Task: estimate the DFT (PBEsol) result for orthorhombic Ti₂NbFe intermetallic [Cmmm, no. 65].
Answer: bulk elastic modulus 169 GPa

Q: What does DFT (PBEsol) give for hexagonal ZrCuAl intermetallic [P6̄2m, no. 189]?
A: The bulk elastic modulus is 133 GPa.

Task: estimate the DFT (PBEsol) result for tetragonal IrNi₅Zn₄ intermetallic [P4/mmm, no. 123].
Answer: bulk elastic modulus 193 GPa

Q: What does vdW-DF-C09 give for trigonal NiPtBi₂ intermetallic [P3̄m1, no. 164]?
A: The bulk elastic modulus is 108 GPa.

Task: estimate the DFT (PBEsol) result for orthorhombic ScCo₂Zn intermetallic [Cmcm, no. 63].
Answer: bulk elastic modulus 151 GPa

Task: estimate the PET-OMat-S (machine-learned potential) result for monoclinic Be₂ZnCd₂SSe₄ [Cm, no. 8].
Answer: bulk elastic modulus 57 GPa

Q: What does DFT (PBEsol) give for cubic cesium lithium cadmium fluoride (Cs₂LiCdF₆) [Fm3̄m, no. 225]?
A: The bulk elastic modulus is 40 GPa.

Task: estimate the PET-OMAD-S (machine-learned potential) result for monoclinic Ti₄Zn₂AlGa₅ intermetallic [Cm, no. 8].
Answer: bulk elastic modulus 106 GPa

Task: estimate the PET-OMAD-S (machine-learned potential) result for tetragonal Ba₅Mg₄Ga intermetallic [P4/mmm, no. 123].
Answer: bulk elastic modulus 18 GPa

Q: What does MACE-MPA-0 (machine-learned potential) give for orthorhombic Ru₃Co₅ intermetallic [Pmm2, no. 25]?
A: The bulk elastic modulus is 233 GPa.

Q: What does PET-OMat-S (machine-learned potential) give for Ti2WRh [P4/mmm]?
A: The bulk elastic modulus is 190 GPa.

Task: estimate the PET-OMat-S (machine-learned potential) result for triclinic Al₃Ga₅P₄As₄ [P1̄, no. 2].
Answer: bulk elastic modulus 59 GPa